{"formula": "orthorhombic Pca2_1 Hf0.5Zr0.5O2 with Gd and Ge on 6.25% and 3.12% of the cation sites and compensating V_O on 1.56% of the O sites", "case": "fully relaxed (zero stress), one Zr15Hf14Gd2GeO63 SQS realization, single ferroelectric domain, Voigt axes 1 ∥ long lattice vector and 3 ∥ P counted from fluorite", "xc": "LDA", "remark": "not checked against measurements", "piezoelectric constant d31 [pm/V]": -0.9, "piezoelectric constant d32 [pm/V]": -1.9, "piezoelectric constant d15 [pm/V]": 0.7, "piezoelectric constant d24 [pm/V]": 10.2}